We ran DFT-PBE on Hg₂SrSi₂ [No. 44] and found that its a-axis length is 4.062 Å, its unit-cell edge length b is 5.231 Å, its length of lattice vector c is 11.26 Å, its D_calc is 7.568 g/cm3, its average nearest-neighbor distance ⟨dNN⟩ is 2.714 Å and its shortest Si nearest-neighbour distance is 2.452 Å.
When Ge2BiSbTe5 [R3m] (-1% biaxial strain in the (0001) plane) is calculated with rev-vdW-DF2, the a-axis length is 4.218 Å, the length of lattice vector c is 54.09 Å, the D_calc is 6.661 g/cm3, the average nearest-neighbor distance ⟨dNN⟩ is 2.962 Å, the shortest Ge nearest-neighbour distance is 2.825 Å and the distance from germanium to the furthest atom in its first coordination sphere is 2.835 Å.
We ran DFT-PBEsol on GaIn₇As₆Sb₂ [No. 6] (+1.6% biaxial strain in the (100) plane) and found that its a-axis length is 10.57 Å, its unit-cell edge length b is 4.415 Å, its length of lattice vector c is 10.83 Å, its D_calc is 5.495 g/cm3, its average nearest-neighbor distance ⟨dNN⟩ is 2.633 Å and its shortest As nearest-neighbour distance is 2.472 Å.
When CrPrSe₃ [No. 62] is calculated with DFT-PBE, the a-axis length is 8.077 Å, the unit-cell edge length b is 3.965 Å and the length of lattice vector c is 13.91 Å.
We ran DFT-PBEsol on TaNbC2 [P4/mmm] and found that its a-axis length is 3.142 Å, its length of lattice vector c is 4.442 Å, its D_calc is 11.28 g/cm3, its average nearest-neighbor distance ⟨dNN⟩ is 2.221 Å, its shortest C nearest-neighbour distance is 2.221 Å and its distance from carbon to the furthest atom in its first coordination sphere is 2.222 Å.
We ran PBE+D3(BJ) on β-H₂CdO₂ (-1% uniaxial strain along [0001]) and found that its a-axis length is 3.558 Å, its length of lattice vector c is 4.537 Å, its D_calc is 4.887 g/cm3, its average nearest-neighbor distance ⟨dNN⟩ is 1.247 Å, its shortest Cd nearest-neighbour distance is 2.331 Å and its distance from cadmium to the furthest atom in its first coordination sphere is 2.331 Å. When unstrained H2CdO2 (P-3m1) is measured, a = 3.496, c = 4.702 Å. When unstrained H2CdO2 (hexagonal, P-3m1) is measured, the density is 4.79 g/cm³.
We ran DFT-PBE on Ti₄CaS₈ [No. 166] (-1% uniaxial strain along [11-20]) and found that its a-axis length is 6.851 Å, its length of lattice vector c is 20.46 Å, its D_calc is 2.941 g/cm3, its average nearest-neighbor distance ⟨dNN⟩ is 2.458 Å, its shortest Ca nearest-neighbour distance is 2.793 Å and its distance from calcium to the furthest atom in its first coordination sphere is 2.795 Å.
We ran DFT-PBE on Fe₂Co [No. 69] (-2% biaxial strain in the (001) plane) and found that its a-axis length is 2.783 Å, its unit-cell edge length b is 3.960 Å, its length of lattice vector c is 12.23 Å, its D_calc is 8.410 g/cm3, its average nearest-neighbor distance ⟨dNN⟩ is 2.420 Å and its shortest Fe nearest-neighbour distance is 2.420 Å.
When Sr2WO4 [I4/mmm] (at 6 GPa) is calculated with DFT-PBEsol, the a-axis length is 3.861 Å, the length of lattice vector c is 12.65 Å, the D_calc is 7.454 g/cm3, the average nearest-neighbor distance ⟨dNN⟩ is 2.095 Å and the ⟨d⟩ from the W site to its 6 NNs is 1.981 Å.
We ran DFT-PBE on HgPbCs₂Br₆ [No. 123] (at 6 GPa) and found that its a-axis length is 5.515 Å, its length of lattice vector c is 10.89 Å, its D_calc is 5.779 g/cm3, its average nearest-neighbor distance ⟨dNN⟩ is 2.931 Å, its shortest Pb nearest-neighbour distance is 2.757 Å and its distance from lead to the furthest atom in its first coordination sphere is 2.802 Å.
When ZnMnMgN₃ [No. 9] (no spin) is calculated with DFT-PBE, the a-axis length is 9.694 Å, the unit-cell edge length b is 5.608 Å, the length of lattice vector c is 5.155 Å, the D_calc is 4.424 g/cm3 and the average nearest-neighbor distance ⟨dNN⟩ is 1.855 Å.
We ran PBE+U on Ni₃Mn₄LiO₁₂ [No. 148] and found that its a-axis length is 10.33 Å and its length of lattice vector c is 6.311 Å.
When Al₃Ga₄InSb₈ [No. 160] is calculated with DFT-PBEsol, the a-axis length is 4.376 Å, the length of lattice vector c is 85.64 Å, the D_calc is 5.081 g/cm3, the average nearest-neighbor distance ⟨dNN⟩ is 2.664 Å, the shortest Sb nearest-neighbour distance is 2.640 Å and the distance from antimony to the furthest atom in its first coordination sphere is 2.812 Å.
We ran DFT-PBEsol on ReVNb₂ [No. 10] (+2% uniaxial strain along [010]) and found that its a-axis length is 2.726 Å, its unit-cell edge length b is 4.513 Å, its length of lattice vector c is 5.163 Å, its D_calc is 11.26 g/cm3, its average nearest-neighbor distance ⟨dNN⟩ is 2.679 Å and its shortest Re nearest-neighbour distance is 2.683 Å.
When OsIrLi₂O₆ [No. 148] (-1% biaxial strain in the (0001) plane) is calculated with DFT-PBE, the a-axis length is 5.077 Å, the length of lattice vector c is 13.39 Å, the D_calc is 8.204 g/cm3, the average nearest-neighbor distance ⟨dNN⟩ is 1.911 Å, the shortest Os nearest-neighbour distance is 1.933 Å and the distance from osmium to the furthest atom in its first coordination sphere is 1.933 Å.
We ran DFT-PBEsol on AlBN₂ [No. 8] (+3% uniaxial strain along [010]) and found that its a-axis length is 11.22 Å, its unit-cell edge length b is 2.747 Å, its length of lattice vector c is 4.880 Å, its D_calc is 3.108 g/cm3, its average nearest-neighbor distance ⟨dNN⟩ is 1.596 Å and its shortest Al nearest-neighbour distance is 1.859 Å.
When tungsten mononitride [No. 194] (+3% biaxial strain in the (0001) plane) is calculated with DFT-PBEsol, the a-axis length is 2.920 Å, the length of lattice vector c is 11.31 Å, the D_calc is 15.73 g/cm3, the average nearest-neighbor distance ⟨dNN⟩ is 2.183 Å, the shortest W nearest-neighbour distance is 2.166 Å and the distance from tungsten to the furthest atom in its first coordination sphere is 2.235 Å. As measured, unstrained WN (hexagonal, P-6m2) has a density of 15940 kg/m³.
We ran DFT-PBEsol on Ag₃AsO₃ [No. 161] and found that its a-axis length is 8.004 Å, its length of lattice vector c is 10.41 Å, its D_calc is 7.701 g/cm3 and its average nearest-neighbor distance ⟨dNN⟩ is 1.977 Å.
We ran DFT-PBEsol on Sn₃In₅Cu₃Sb [No. 38] (+0.8% uniaxial strain along [010]) and found that its a-axis length is 4.477 Å, its unit-cell edge length b is 9.374 Å, its length of lattice vector c is 13.33 Å, its D_calc is 7.376 g/cm3, its average nearest-neighbor distance ⟨dNN⟩ is 2.733 Å and its shortest In nearest-neighbour distance is 2.678 Å.
We ran DFT-PBEsol on Co₆MoTa [No. 123] (at 10 GPa) and found that its a-axis length is 4.998 Å, its length of lattice vector c is 3.530 Å, its D_calc is 11.87 g/cm3, its average nearest-neighbor distance ⟨dNN⟩ is 2.471 Å, its shortest Mo nearest-neighbour distance is 2.473 Å and its distance from molybdenum to the furthest atom in its first coordination sphere is 2.499 Å.
When K5SrCaP3 [I-4m2] is calculated with DFT-PBE, the a-axis length is 5.257 Å, the length of lattice vector c is 24.02 Å, the D_calc is 2.082 g/cm3 and the average nearest-neighbor distance ⟨dNN⟩ is 3.278 Å.
We ran DFT-PBEsol on chromium dioxide [No. 62] (spins ferromagnetic) and found that its a-axis length is 9.066 Å, its unit-cell edge length b is 2.878 Å, its length of lattice vector c is 4.706 Å, its D_calc is 4.543 g/cm3 and its average nearest-neighbor distance ⟨dNN⟩ is 1.861 Å. Experiment gives CrO2 (rutile, P42/mnm) a density of 4.89 g/cm³ (X-ray density).
We ran DFT-PBE on Sn₂PbBaO₆ [No. 38] and found that its a-axis length is 8.313 Å, its unit-cell edge length b is 5.879 Å, its length of lattice vector c is 5.919 Å, its D_calc is 7.784 g/cm3, its average nearest-neighbor distance ⟨dNN⟩ is 2.187 Å and its shortest Pb nearest-neighbour distance is 2.432 Å.
When PdAgCo₂ [No. 187] is calculated with DFT-PBE, the a-axis length is 2.700 Å, the length of lattice vector c is 26.53 Å, the D_calc is 9.876 g/cm3, the average nearest-neighbor distance ⟨dNN⟩ is 2.659 Å, the shortest Pd nearest-neighbour distance is 2.625 Å and the distance from palladium to the furthest atom in its first coordination sphere is 2.700 Å.